Al1 As1 (space group F$\bar{4}$3m, #216), struck As lattice atom, bonded to 4 Al, 144-atom cell at 0 K, kicked along [-0.08 -1 -0.75], 33° from pointing at a bonded neighbour, on a line that passes 0.6 Å from the As atom 4.0 Å ahead by r2SCAN molecular dynamics => maximum displacement of the primary knock-on atom after a recoil of 20.6 eV 3.68 Å, maximum displacement of the primary knock-on atom after a recoil of 24.8 eV 3.76 Å, maximum displacement of the primary knock-on atom after a recoil of 29.7 eV 4.00 Å, maximum displacement of the primary knock-on atom after a recoil of 35.7 eV 4.76 Å, maximum displacement of the primary knock-on atom after a recoil of 42.8 eV 5.39 Å, maximum displacement of the primary knock-on atom after a recoil of 46.9 eV 5.71 Å
As2 Ga1 In1, struck Ga lattice atom, CuAu-ordered zinc blende structure, bonded to 4 As, 144-atom cell at 0 K, kicked about 3° off [100], 51° from pointing at a bonded neighbour, on a line that passes 1.9 Å from the As atom 4.5 Å ahead by r2SCAN molecular dynamics => maximum displacement of the primary knock-on atom after a recoil of 17.2 eV 5.90 Å